Calculated properties

Task: estimate the PBEsol+DMFT result for intermetallic Nb5Co (P4/mmm).
Answer: largest lasting moment of a d shell in the paramagnet 0.389 μB, largest instantaneous moment of a d shell 1.754 μB and mass enhancement of the quasiparticles 1.234

Q: What does PBEsol+DMFT give for Ni on the Mn site in intermetallic Hf3Mn2Ir (P4/mmm) (1 in 8)?
A: The largest lasting moment of a d shell in the paramagnet is 0.359 μB and the largest instantaneous moment of a d shell is 1.833 μB.

Task: estimate the PBEsol+DMFT result for Fe2CoGaC (iron cobalt gallium carbide) (P2/m).
Answer: largest lasting moment of a d shell in the paramagnet 1.003 μB and largest instantaneous moment of a d shell 1.972 μB

Task: estimate the PBEsol+DMFT result for neutral antisite Pd on the La sublattice in LaPdMnGe2 (lanthanum palladium manganese germanide) (I-4m2) (25-atom cell).
Answer: largest lasting moment of a d shell in the paramagnet 3.523 μB and largest instantaneous moment of a d shell 3.678 μB

Task: estimate the PBEsol+DMFT result for MoVS3Se (Pmm2).
Answer: largest lasting moment of a d shell in the paramagnet 0.295 μB and largest instantaneous moment of a d shell 1.806 μB

Task: estimate the PBEsol+DMFT result for the (110) facet of intermetallic Mn2IrAl (F-43m) (8.3 Å film).
Answer: largest lasting moment of a d shell in the paramagnet 3.956 μB and largest instantaneous moment of a d shell 4.048 μB

Q: What does PBEsol+DMFT give for intermetallic CoPtNi2 (P4mm)?
A: The largest lasting moment of a d shell in the paramagnet is 1.229 μB, the largest instantaneous moment of a d shell is 1.753 μB and the mass enhancement of the quasiparticles is 2.600.

Task: estimate the PBEsol+DMFT result for the (10-10) facet of intermetallic ScNiSn (P-62m) (6.2 Å film).
Answer: largest lasting moment of a d shell in the paramagnet 0.037 μB, largest instantaneous moment of a d shell 0.977 μB and mass enhancement of the quasiparticles 1.083

Q: What does PBEsol+DMFT give for intermetallic MnCo2In (Fm-3m)?
A: The largest lasting moment of a d shell in the paramagnet is 3.469 μB and the largest instantaneous moment of a d shell is 3.644 μB.

Q: What does PBEsol+DMFT give for the (110) facet of intermetallic TiVCoAl (F-43m) (6.3 Å film)?
A: The largest lasting moment of a d shell in the paramagnet is 2.754 μB and the largest instantaneous moment of a d shell is 3.109 μB.

Q: What does PBEsol+DMFT give for Zn on the Fe site in Ba3Fe2SnO9 (barium iron tin oxide) (P4/mmm) (1 in 4)?
A: The largest lasting moment of a d shell in the paramagnet is 3.492 μB and the largest instantaneous moment of a d shell is 3.683 μB.

Task: estimate the PBEsol+DMFT result for a sheet of Mn2GeI6 (P-31m) (1 layer) (remark: not the ground state).
Answer: largest lasting moment of a d shell in the paramagnet 4.877 μB and largest instantaneous moment of a d shell 4.889 μB

Task: estimate the PBEsol+DMFT result for a neutral Fe vacancy (next to 8 Fe) in Fe11Ge5 (Pm-3m) (32-atom cell).
Answer: largest lasting moment of a d shell in the paramagnet 2.478 μB and largest instantaneous moment of a d shell 2.699 μB

Q: What does PBEsol+DMFT give for neutral antisite In on the Pd sublattice in intermetallic Sc4Pd2CuIn (R-3m) (32-atom cell)?
A: The largest lasting moment of a d shell in the paramagnet is 0.029 μB and the largest instantaneous moment of a d shell is 0.769 μB.

Task: estimate the PBEsol+DMFT result for CaCdFe2Ge4O12 (C2).
Answer: largest lasting moment of a d shell in the paramagnet 3.859 μB and largest instantaneous moment of a d shell 3.878 μB

Task: estimate the PBEsol+DMFT result for a (110) surface slab of MoO2 (molybdenum oxide) (about 10 Å thick, with Se for the outermost O).
Answer: largest lasting moment of a d shell in the paramagnet 0.267 μB, largest instantaneous moment of a d shell 1.735 μB and mass enhancement of the quasiparticles 1.277

Task: estimate the PBEsol+DMFT result for Zn on the Ga site in intermetallic Mn2IrGa (P4/mmm) (1 in 8) (remark: not the ground state).
Answer: largest lasting moment of a d shell in the paramagnet 2.953 μB and largest instantaneous moment of a d shell 3.250 μB

Q: What does PBEsol+DMFT give for Mo on the Mn site (next to 4 Co and 4 Mn) in intermetallic Mn2CoSn (F-43m) (1 in 16)?
A: The largest lasting moment of a d shell in the paramagnet is 3.190 μB and the largest instantaneous moment of a d shell is 3.420 μB.

Task: estimate the PBEsol+DMFT result for Si on the vanadium site in pseudolyonsite (Cu3V2O8) (1 in 4) (remark: not the ground state).
Answer: largest lasting moment of a d shell in the paramagnet 0.909 μB and largest instantaneous moment of a d shell 0.991 μB

Task: estimate the PBEsol+DMFT result for MgNiP (magnesium nickel phosphide) (P6_3/mmc).
Answer: largest lasting moment of a d shell in the paramagnet 0.070 μB and largest instantaneous moment of a d shell 0.941 μB

Q: What does PBEsol+DMFT give for NiBiO4 (nickel bismuth oxide) (I4_1md)?
A: The largest lasting moment of a d shell in the paramagnet is 0.828 μB and the largest instantaneous moment of a d shell is 1.383 μB.

Task: estimate the PBEsol+DMFT result for Se on the S site in RbCrS2O8 (P-3) (1 in 6).
Answer: largest lasting moment of a d shell in the paramagnet 2.941 μB and largest instantaneous moment of a d shell 3.073 μB

Task: estimate the PBEsol+DMFT result for neutral antisite Zn on the Cu sublattice (6-fold site) in Cu5ZnO8 (copper zinc oxide) (F-43m) (28-atom cell).
Answer: largest lasting moment of a d shell in the paramagnet 1.346 μB and largest instantaneous moment of a d shell 1.580 μB

Task: estimate the PBEsol+DMFT result for the (11-20) surface of ZnMoF6 (R-3) (5.2 Å film).
Answer: largest lasting moment of a d shell in the paramagnet 1.893 μB and largest instantaneous moment of a d shell 2.124 μB